DFT results

GeSSe [#156], -2% uniaxial strain along [11-20] by PBE+D3(BJ) -> average strain perpendicular to the loading direction 0.674 %
B2 MgAu [#221], -1.5% biaxial strain in the (111) plane by WC -> average DOS within approximately ±0.2 eV of the Fermi level 0.287 states/eV per atom, mean Fermi velocity ⟨vF⟩ 13.36 10⁵ m/s
Ga4Te3S [#156], -1% biaxial strain in the (0001) plane by PBE+D3(BJ) -> minimum optical phonon frequency ω_min at the Γ point (imaginary modes negative) 19.89 cm⁻¹
Cu2In2SSe3 [#5], +4.5% biaxial strain in the (100) plane, other dimensions held by LDA -> calculated energy band gap 0.00 eV [expt.: CuInS0.5Se1.5 (alloy, I-42d): band gap 1.0 eV (film, spray pyrolysis)]
Hf3ZrO8 [Pmm2], +1% uniaxial strain along [001], other dimensions held by LDA -> strain energy 1.092 meV/atom, stress along the uniaxial loading direction (positive for tension) 3.601 GPa
gallium aluminum nitride GaAlN2 [#8], +2% biaxial strain in the (001) plane by HSE06@PBE -> calculated energy band gap 3.79 eV
rocksalt BaS [#225] by r2SCAN -> a-axis length 6.451 angstrom, ρ 4.190 g/cm^3, mean nearest-neighbour (NN) spacing 3.226 angstrom [expt.: a = 6.363 Å (cubic), density 4.25 g/cm³ (cubic, 298 K)]
NiHI [#194], on the lattice of VHI by PBE -> max. atomic spin moment ms 0.000 μ_B